Computed values

SrPdAs2 [Cmcm] was studied in r²SCAN, where its V/N equals 22.1 Å³ per atom. Ni3Mo2O8(SeO3) [P-1] was studied in r²SCAN+U shifted to the HSE06 gap, where its long-wavelength refractive index equals 2.20, its electronic contribution to the dielectric constant equals 4.83, its n at 589 nm equals 2.28, its Δn (long-wavelength limit) equals 0.074, its birefringence at 589 nm equals 0.081 and its Abbe number equals 20. Within HSE, La2PdScO6 [C2/m] is found to have a calculated smallest valence-to-conduction band separation at the same k-point of 2.59 eV. anti-CdI2-type Ti2O was studied in r²SCAN, where its mean net atomic charge of Ti from Bader analysis equals 0.73 e and its mean net atomic charge of O from Bader analysis equals -1.46 e.